Calculated properties

According to rVV10, C8H12 (space group C2/c, monoclinic) (at p = 4 GPa) has an orientationally averaged effective hole mass (harmonic average) of 4.312 m_0. At the rVV10 level, C6Br6 (space group P21/c, monoclinic) shows an orientationally averaged effective hole mass (harmonic average) of 1.973 m_0. According to r2SCAN+D3(BJ), C7H4NiO2S7 (space group C2/c, monoclinic) (at p = 2 GPa) (remark: doubtful: two programs disagree under rVV10) has an orientationally averaged effective hole mass (harmonic average) of 4.100 m_0. At the LDA level, C18H10Cl2O2S2 (space group P21/c) shows an orientationally averaged effective hole mass (harmonic average) of 1.763 m_0. At the vdW-DF-cx level, thortveitite (Sc2Si2O7) (space group C2/m) (at 3 GPa) shows an orientationally averaged effective hole mass (harmonic average) of 2.829 m_0. At the LAK level, gamma-PbGe4O9 (+3.6% uniaxial strain parallel to [100]) (remark: doubtful) shows an orientationally averaged effective hole mass (harmonic average) of 2.954 m_0. According to PBEsol, chalcopyrite CuAlSe2 ((100) biaxial strain, ε = +1.5%) has an orientationally averaged effective hole mass (harmonic average) of 0.328 m_0, a ΔE vs. the undeformed cell of 2.405 meV/atom and an average in-plane stress (σxx + σyy)/2 (tensile > 0) of 1.217 GPa. According to rVV10, SiSe2 (space group P-3m1, trigonal) ((0001) biaxial strain, ε = +2.25%) (remark: doubtful: the gap is so narrow that the bands may be inverted) has an orientationally averaged effective hole mass (harmonic average) of 0.614 m_0. According to WC, a free-standing 2D crystal of ordered W0.5Mo0.5S1.5Se0.5 (remark: doubtful) has an orientationally averaged effective hole mass (harmonic average) of 0.483 m_0. At the v2-sregTM level, MgAuF5 (space group P-1) (remark: doubtful) shows an orientationally averaged effective hole mass (harmonic average) of 3.038 m_0. According to rSCAN, RbKCu2C4 (space group P-4m2) (at 4 GPa) has an orientationally averaged effective hole mass (harmonic average) of 3.151 m_0. At the r2SCAN+rVV10 level, Cs2SnIClBr2 (space group Pm, monoclinic) shows an orientationally averaged effective hole mass (harmonic average) of 1.763 m_0. At the PBEsol level, ordered Al0.625Ga0.375As (space group Pmm2, orthorhombic) shows an orientationally averaged effective hole mass (harmonic average) of 0.172 m_0. At the rSCAN level, Ca3OTe2 (space group P-3m1, trigonal) shows an orientationally averaged effective hole mass (harmonic average) of 0.374 m_0. At the r2SCAN+D3(BJ) level, CI2Se4 (space group Pna21, orthorhombic) (remark: doubtful: it relaxed to a cell whose proportions differ from the given one's by over 8%) shows an orientationally averaged effective hole mass (harmonic average) of 2.171 m_0. At the r2SCAN level, ordered Ga0.5Al0.5N (space group Cm, monoclinic) ((001) biaxial strain, ε = -0.8%) shows an orientationally averaged effective hole mass (harmonic average) of 0.638 m_0, a ΔE vs. the undeformed cell of 1.927 meV/atom and an average in-plane stress (σxx + σyy)/2 (tensile > 0) of -3.310 GPa. At the PBEsol level, La2FeAlO6 (space group C2/m, monoclinic) ((001) biaxial strain, ε = +2%) (remark: doubtful) shows an orientationally averaged effective hole mass (harmonic average) of 1.708 m_0. At the PBEsol level, Pb2ZnS2Se (space group Cmc21) (-0.5% biaxial strain in the (001) plane) shows an orientationally averaged effective hole mass (harmonic average) of 0.891 m_0, a ΔE vs. the undeformed cell of 0.402 meV/atom and an average in-plane stress (σxx + σyy)/2 (tensile > 0) of -0.397 GPa. According to r2SCAN+D3(BJ), C2H6N4Se2 (space group P21/c, monoclinic) has an orientationally averaged effective hole mass (harmonic average) of 1.426 m_0. According to r2SCAN, BaSn2Te3 (space group P-3m1, trigonal) (P3m1 ordered phase, 33% dissimilar pairs) has an orientationally averaged effective hole mass (harmonic average) of 0.206 m_0 and an energy per atom referenced to the P-3m1-ordered phase with 33% unlike pairs of -1.583 meV/atom. At the LDA level, Sn2HfF8 (space group C2/m) shows an orientationally averaged effective hole mass (harmonic average) of 1.060 m_0. According to r2SCAN, KIn2GaI4 (space group P2/m, monoclinic) (remark: doubtful) has an orientationally averaged effective hole mass (harmonic average) of 0.302 m_0. According to mBEEF, LiHg2InSe2S2 (space group P-4, tetragonal) ((001) biaxial strain, ε = +1%) has an orientationally averaged effective hole mass (harmonic average) of 0.457 m_0. According to PBEsol, Al3GaO4 (space group C2) (+2% biaxial strain in the (001) plane, other dimensions held) has an orientationally averaged effective hole mass (harmonic average) of 1.122 m_0, a median optical transition energy E_med of 6.211 eV, a ΔE vs. the undeformed cell of 8.815 meV/atom and an average in-plane stress (σxx + σyy)/2 (tensile > 0) of 5.553 GPa.